trigonal SnNb2Ba3O9 (P-3m1) | DFT (PBEsol) | atomic volume: 13.7 Å³/atom
monoclinic Rh8W3Mo (Cm), Cm order | r2SCAN meta-GGA | atomic volume: 14.2 Å³/atom
tetragonal Au2Ni6La4SiGe7 (I-42m), +2% biaxial strain in the (001) plane | PET-OMAD-S (machine-learned potential) | atomic volume: 17.6 Å³/atom
cubic Au4GeSb3 (Pm-3m) | DFT (PBEsol) | bulk modulus K: 99 GPa
monoclinic Cd6S2Se3Te (Pm), +1.6% uniaxial strain along [001], other dimensions held | PBEsol+D3 | calculated band gap: 0.31 eV
monoclinic Sn4H8N2S2 (C2/c), +2% biaxial strain in the (001) plane, other dimensions held | HSE06 hybrid DFT | calculated band gap: 2.65 eV
tetragonal Cu5NiPt4 (P4/mmm), +1% biaxial strain in the (001) plane | LAK (remark: doubtful) | density of electronic states g(E) within roughly 0.2 eV on either side of the Fermi level: 0.815 states/eV per atom | near-EF spin polarization: -34.14 % | maximum local spin moment: 0.680 μ_B
trigonal Ga3NP2 (P3m1) | PET-OMat-S (machine-learned potential) | elastic tensor component C44: 47.80 GPa | νH: 0.254 | Vickers hardness (empirical model): 7.796 GPa | longitudinal sound speed in the polycrystalline material: 5.931 km/s | transverse elastic wave velocity in the polycrystal: 3.408 km/s | Debye temperature from elastic wave velocities: 432.0 K
rhombohedral GaIn6As6Sb (R3m) | BEEF-vdW | heat of formation: -0.19 eV/atom
rhombohedral Al2Ga2Sc3N7 (R3m), +2.4% uniaxial strain along [11-20], other dimensions held | DFT (PBEsol) (remark: doubtful) | average electron effective mass: 0.38 m₀
tetragonal Hg3CoTi4 (P4/mmm) | PET-OMat-S (machine-learned potential) (remark: doubtful: it relaxed to a cell whose proportions differ from the given one's by over 8%) | atomic volume: 17.4 Å³/atom
tetragonal AgPd8 (I4/mmm) | DFT-LDA | density of electronic states g(E) within roughly 0.2 eV on either side of the Fermi level: 1.864 states/eV per atom
tetragonal Co2MoW (P4/mmm) | DFT-LDA | calculated band gap: 0.00 eV
tetragonal SnAg2CaS4 (I-42m) | EV93 | directional harmonic mean hole mass ⟨1/mh*⟩⁻¹: 0.731 m₀
C6H8N2O2Se (P21/c) | rVV10 | lowest zone-centre optic mode frequency (negative when imaginary): 34.77 cm-1
orthorhombic ZnCdCa2Se4 (Fmm2) | SevenNet-0 (machine-learned potential) | atomic volume: 31.0 Å³/atom